Calculated properties

Crystal, System, Theory, Remark, Result
amorphous InGaZnO4 generated with a cooling rate of 270 K/ps, "Ga atom (bonded to 4 O at 1.82 to 1.89 Å), pristine structure from quench run 5", LAK on r²SCAN geometries, such values missed their lab check; a learned potential made the glass, quadrupole coupling C_Q of ⁷¹Ga -15.7 MHz
amorphous In-Ga-Zn oxide (In:Ga:Zn = 2:1:2), "Ga atom (neighbours O at 1.85, 1.86 and 1.87 Å; H at 1.67 Å; nearest metal Zn at 3.08 Å; 1.67 Å from the defect) at an O vacancy holding one H (charge -1; as H on metal; the missing O was bonded to 2 Ga and 1 Zn; nearest metals Zn at 1.7 Å, Ga at 1.8 Å, Ga at 2.6 Å, Zn at 2.9 Å and In at 3.2 Å)", HSE06 on r²SCAN geometries, "such values missed their lab check; a learned potential made the glass; it may ionize in a larger cell; metals trap two of the electrons, and in HSE06 such forms are almost never as stable as charge +1; includes a lasting rearrangement of the glass", quadrupole coupling C_Q of ⁷¹Ga 26.8 MHz; field-gradient asymmetry η 0.60
amorphous indium gallium zinc oxide with an atomic ratio of In:Ga:Zn = 2:3:1, "Ga atom (bonded to 4 O at 1.80 to 1.88 Å), pristine structure from quench run 1", HSE06 on r²SCAN geometries, such values missed their lab check; a learned potential made the glass, quadrupole coupling C_Q of ⁷¹Ga 19.6 MHz
amorphous indium gallium zinc oxide with an atomic ratio of In:Ga:Zn = 1:1:2, "Ga atom (bonded to 4 O; 2.84 Å from the defect) at interstitial H (charge +1; as a hydroxyl; nearest metals Zn at 2.3 Å, In at 2.6 Å, In at 2.8 Å, Ga at 2.8 Å and Zn at 3.3 Å)", r²SCAN, such values missed their lab check; a learned potential made the glass, quadrupole coupling C_Q of ⁷¹Ga 13.0 MHz; field-gradient asymmetry η 0.39
amorphous Ga2O3, "Ga atom (bonded to 4 O at 1.82 to 1.88 Å), pristine structure from quench run 3", r²SCAN with semicore states, such values missed their lab check; a learned potential made the glass, quadrupole coupling C_Q of ⁷¹Ga 25.5 MHz
amorphous In-Ga-Zn oxide (In:Ga:Zn = 1:2:1), "Ga atom (bonded to 4 O; 3.92 Å from the defect) at interstitial H (charge -1; as a hydroxyl; nearest metals Ga at 2.3 Å, In at 2.4 Å, Ga at 2.6 Å, Zn at 2.6 Å and In at 2.6 Å)", LAK on r²SCAN geometries, "such values missed their lab check; a learned potential made the glass; metals trap two of the electrons, and in HSE06 such forms are almost never as stable as charge +1; includes a lasting rearrangement of the glass", quadrupole coupling C_Q of ⁷¹Ga -19.4 MHz
amorphous indium gallium zinc oxide with an atomic ratio of In:Ga:Zn = 2:1:1, "Ga atom (bonded to 4 O; 3.80 Å from the defect) at interstitial H (charge +1; as a hydroxyl; nearest metals Ga at 2.5 Å, Zn at 2.6 Å, In at 2.7 Å, Zn at 2.8 Å and In at 3.0 Å)", LAK on r²SCAN geometries, such values missed their lab check; a learned potential made the glass; includes a lasting rearrangement of the glass, quadrupole coupling C_Q of ⁷¹Ga 11.6 MHz
amorphous indium gallium oxide with an atomic In:Ga ratio of 1:2, "Ga atom (bonded to 4 O; 3.34 Å from the defect) at interstitial H (charge +1; as a hydroxyl; nearest metals Ga at 2.5 Å, Ga at 2.5 Å, Ga at 2.7 Å, Ga at 3.3 Å and Ga at 3.5 Å)", HSE06 on r²SCAN geometries, such values missed their lab check; a learned potential made the glass, quadrupole coupling C_Q of ⁷¹Ga 30.3 MHz
amorphous indium gallium oxide with an atomic In:Ga ratio of 3:1, "Ga atom (bonded to 4 O; 2.90 Å from the defect) at an O vacancy holding one H (charge -1; as H on metal; the missing O was bonded to 1 In and 2 Ga; nearest metals Ga at 1.8 Å, In at 2.0 Å, Ga at 2.7 Å, Ga at 3.0 Å and Ga at 3.5 Å)", LAK on r²SCAN geometries, "such values missed their lab check; a learned potential made the glass; it may ionize in a larger cell; metals trap two of the electrons, and in HSE06 such forms are almost never as stable as charge +1; the sign means little, as η is near 1", quadrupole coupling C_Q of ⁷¹Ga -10.9 MHz
amorphous gallium zinc oxide with an atomic Ga:Zn ratio of 2:1, "Ga atom (bonded to 4 O at 1.80 to 1.90 Å), pristine structure from quench run 1", LAK on r²SCAN geometries, such values missed their lab check; a learned potential made the glass, quadrupole coupling C_Q of ⁷¹Ga -22.9 MHz
amorphous In-Ga-Zn oxide (In:Ga:Zn = 2:2:1), "Ga atom (bonded to 4 O at 1.84 to 1.85 Å), defect-free, quenched sample 4", HSE06 on r²SCAN geometries, such values missed their lab check; a learned potential made the glass, quadrupole coupling C_Q of ⁷¹Ga -13.3 MHz
amorphous indium gallium zinc oxide with an atomic ratio of In:Ga:Zn = 1:3:2, "Ga atom (bonded to 4 O at 1.79 to 1.84 Å), pristine structure from quench run 5", HSE06 on r²SCAN geometries, such values missed their lab check; a learned potential made the glass, quadrupole coupling C_Q of ⁷¹Ga 11.7 MHz
amorphous Ga-Zn oxide (Ga:Zn = 1:1), "Ga atom (bonded to 4 O; 3.40 Å from the defect) at an O vacancy holding one H (charge -1; as H on metal; the missing O was bonded to 1 Ga and 3 Zn; nearest metals Ga at 1.5 Å, Zn at 1.7 Å, Zn at 1.8 Å, Zn at 2.0 Å and Ga at 3.3 Å)", LAK on r²SCAN geometries, "such values missed their lab check; a learned potential made the glass; metals trap two of the electrons, and in HSE06 such forms are almost never as stable as charge +1", quadrupole coupling C_Q of ⁷¹Ga -18.1 MHz